{"formula": "Rh5Sn", "sg": "C2/m", "xc": "PET-OMat-S (machine-learned potential)", "remark": "without LO-TO splitting", "highest Γ-point phonon frequency [cm⁻¹]": 213}
{"formula": "Au3SnBi3(10-11)", "sg": "R-3", "case": "13.6 Å thick layer", "xc": "HSE06", "electron work function [eV]": 4.1}
{"formula": "Au8Cu", "sg": "I4/mmm", "case": "(001) surface, 3.9 Å film", "xc": "r2SCAN", "computed band gap [eV]": 0.0}
{"formula": "Sr2AgGeSi2", "sg": "Fmmm", "xc": "HISS", "mean density of states in a window of roughly ±0.4 eV centred on EF [states/eV per atom]": 0.128}
{"formula": "cesium hexachlorostannate", "sg": "P-3m1", "case": "neutral Sn self-interstitial (Sn(i)), 27-atom simulation cell, with respect to the elemental phases", "xc": "PET-OMat-S (machine-learned potential)", "defect formation energy [eV]": -0.4}
{"formula": "Ir3Co", "sg": "Imm2", "case": "Mn substituting for Co, 1 in 9", "xc": "PBEsol", "substitutional energy [eV]": -0.5}
{"formula": "YRuPbSi", "sg": "P2_1/m", "xc": "HSEsol", "computed band gap [eV]": 0.0}
{"formula": "hexagonal zirconium monophosphide", "case": "Nb replacing Zr (Nb(Zr)), site fraction 1/16", "xc": "PBEsol", "mean density of states in a window of roughly ±0.4 eV centred on EF [states/eV per atom]": 0.303}